DFT results

* non-crystalline InGaZnO4, O atom (bonded to 1 Ga and 2 Zn; to 1 In, 1 Ga and 2 Zn without the defect; 3.21 Å from the defect) at an O vacancy holding one H (charge -1; as H on metal; the missing O was bonded to 3 In and 1 Zn; nearest metals Zn at 1.5 Å, Zn at 1.7 Å, Zn at 1.8 Å, Zn at 2.4 Å and Zn at 3.2 Å): HSE06 on r2SCAN geometries (remark: such values missed their lab check; a learned potential made the glass; metals trap two of the electrons, and in HSE06 such forms are almost never as stable as charge +1; includes a lasting rearrangement of the glass) nuclear quadrupole coupling constant C_Q of ¹⁷O -4.24 MHz
* Ga-Zn-O in the amorphous phase (Ga:Zn at. ratio 1:5), O atom (bonded to 4 Zn; 3.89 Å from the defect) at an O vacancy holding one H (charge -1; as H on metal; the missing O was bonded to 4 Zn; nearest metals Zn at 1.8 Å, Zn at 1.8 Å, Zn at 2.2 Å, Zn at 2.7 Å and Zn at 3.3 Å): r²SCAN (remark: such values missed their lab check; a learned potential made the glass; metals trap two of the electrons, and in HSE06 such forms are almost never as stable as charge +1) nuclear quadrupole coupling constant C_Q of ¹⁷O -2.87 MHz, EFG asymmetry parameter η 0.72
* amorphous In-Ga oxide (In:Ga = 1:2), O atom (bonded to 1 In and 2 Ga; 3.95 Å from the defect) at interstitial H (charge -1; as H on metal; nearest metals In at 1.9 Å, In at 1.9 Å, Ga at 2.7 Å, Ga at 2.8 Å and Ga at 3.3 Å): HSE06 on r2SCAN geometries (remark: such values missed their lab check; a learned potential made the glass; usually not the lowest form at this charge) nuclear quadrupole coupling constant C_Q of ¹⁷O 4.36 MHz
* In-Zn-O in the amorphous phase (In:Zn at. ratio 1:2), O atom (bonded to 2 In and 1 Zn at 1.92 to 2.08 Å), defect-free, melt-quenched sample 2: r2SCAN with semicore states (remark: such values missed their lab check; a learned potential made the glass) nuclear quadrupole coupling constant C_Q of ¹⁷O 3.82 MHz
* amorphous mixed oxide of indium, gallium and zinc in the atomic proportions 5:1:6, O atom (bonded to 2 In, 1 Ga and 1 Zn; 3.99 Å from the defect) at interstitial H (charge -1; as H on metal; nearest metals In at 2.1 Å, In at 2.2 Å, In at 2.2 Å, In at 2.9 Å and Zn at 2.9 Å): r²SCAN (remark: such values missed their lab check; a learned potential made the glass; usually not the lowest form at this charge) nuclear quadrupole coupling constant C_Q of ¹⁷O -2.41 MHz, EFG asymmetry parameter η 0.61
* amorphous mixed oxide of indium, gallium and zinc in the atomic proportions 4:2:3, O atom (bonded to 1 In and 2 Zn; 3.35 Å from the defect) at an O vacancy holding one H (charge +1; as H on metal; the missing O was bonded to 3 In; nearest metals In at 2.1 Å, In at 2.2 Å, In at 2.4 Å, In at 3.1 Å and In at 3.2 Å): HSE06 on r2SCAN geometries (remark: such values missed their lab check; a learned potential made the glass) nuclear quadrupole coupling constant C_Q of ¹⁷O 5.97 MHz
* amorphous mixed oxide of indium, gallium and zinc in the atomic proportions 5:1:3, O atom (bonded to 2 In, 1 Ga and 1 Zn; 2.66 Å from the defect) at an O vacancy holding one H (charge +1; as H on metal; the missing O was bonded to 1 Ga and 2 Zn; nearest metals Ga at 1.8 Å, Zn at 2.0 Å, Zn at 2.3 Å, Zn at 2.9 Å and Zn at 3.2 Å): LAK on r2SCAN geometries (remark: such values missed their lab check; a learned potential made the glass; the sign means little, as η is near 1) nuclear quadrupole coupling constant C_Q of ¹⁷O -1.55 MHz
* amorphous mixed oxide of indium, gallium and zinc in the atomic proportions 2:1:1, O atom (bonded to 2 In and 1 Ga; 1.73 Å from the defect) at interstitial H (charge +1; as a hydroxyl; nearest metals Zn at 2.5 Å, In at 2.5 Å, In at 2.6 Å, Ga at 2.7 Å and In at 3.1 Å): r²SCAN (remark: such values missed their lab check; a learned potential made the glass) nuclear quadrupole coupling constant C_Q of ¹⁷O 4.44 MHz, EFG asymmetry parameter η 0.48
* In-Zn-O in the amorphous phase (In:Zn at. ratio 5:1), O atom (bonded to 3 In; 3.32 Å from the defect) at interstitial H (charge -1; as a hydroxyl; nearest metals In at 2.7 Å, In at 2.8 Å, In at 2.8 Å, In at 2.8 Å and In at 2.9 Å): r²SCAN (remark: such values missed their lab check; a learned potential made the glass; metals trap two of the electrons, and in HSE06 such forms are almost never as stable as charge +1; includes a lasting rearrangement of the glass) nuclear quadrupole coupling constant C_Q of ¹⁷O 4.97 MHz, EFG asymmetry parameter η 0.24
* amorphous mixed oxide of indium, gallium and zinc in the atomic proportions 1:2:1, O atom (bonded to 2 Ga and 1 Zn; 3.15 Å from the defect) at interstitial H (charge +1; as a hydroxyl; nearest metals Ga at 2.4 Å, Ga at 2.4 Å, Ga at 2.7 Å, Ga at 2.8 Å and Ga at 3.2 Å): r²SCAN (remark: such values missed their lab check; a learned potential made the glass; includes a lasting rearrangement of the glass) nuclear quadrupole coupling constant C_Q of ¹⁷O 2.95 MHz, EFG asymmetry parameter η 0.86
* amorphous mixed oxide of indium, gallium and zinc in the atomic proportions 2:2:1, O atom (bonded to 1 In, 1 Ga and 1 Zn at 1.83 to 2.19 Å), defect-free, melt-quenched sample 1: LAK on r2SCAN geometries (remark: such values missed their lab check; a learned potential made the glass; the sign means little, as η is near 1) nuclear quadrupole coupling constant C_Q of ¹⁷O 4.86 MHz
* amorphous In-Ga oxide (In:Ga = 3:1), O atom (bonded to 3 In and 1 Ga at 1.92 to 2.34 Å), defect-free, quenched sample 4: LAK on r2SCAN geometries (remark: such values missed their lab check; a learned potential made the glass) nuclear quadrupole coupling constant C_Q of ¹⁷O 2.78 MHz
* amorphous mixed oxide of indium, gallium and zinc in the atomic proportions 4:1:1, O atom (bonded to 4 In at 2.10 to 2.31 Å), defect-free, melt-quenched sample 1: LAK on r2SCAN geometries (remark: such values missed their lab check; a learned potential made the glass) nuclear quadrupole coupling constant C_Q of ¹⁷O -1.98 MHz
* In-Zn-O in the amorphous phase (In:Zn at. ratio 1:1), O atom (bonded to 3 In at 2.01 to 2.12 Å), defect-free, melt-quenched sample 4: r2SCAN with semicore states (remark: such values missed their lab check; a learned potential made the glass) nuclear quadrupole coupling constant C_Q of ¹⁷O 4.67 MHz
* In-Ga-O in the amorphous phase (In:Ga at. ratio 1:1), O atom (bonded to 3 In and 1 Ga; 3.48 Å from the defect) at interstitial H (charge +1; as a hydroxyl; nearest metals Ga at 2.5 Å, Ga at 2.7 Å, In at 2.7 Å, In at 2.7 Å and Ga at 2.8 Å): HSE06 on r2SCAN geometries (remark: such values missed their lab check; a learned potential made the glass; the sign means little, as η is near 1) nuclear quadrupole coupling constant C_Q of ¹⁷O -3.10 MHz
* non-crystalline Ga2O3, O atom (bonded to 3 Ga; 3.26 Å from the defect) at interstitial H (charge -1; as a hydroxyl; nearest metals Ga at 2.6 Å, Ga at 2.6 Å, Ga at 2.8 Å, Ga at 2.9 Å and Ga at 3.1 Å): r²SCAN (remark: such values missed their lab check; a learned potential made the glass; metals trap two of the electrons, and in HSE06 such forms are almost never as stable as charge +1; includes a lasting rearrangement of the glass) nuclear quadrupole coupling constant C_Q of ¹⁷O 4.99 MHz, EFG asymmetry parameter η 0.34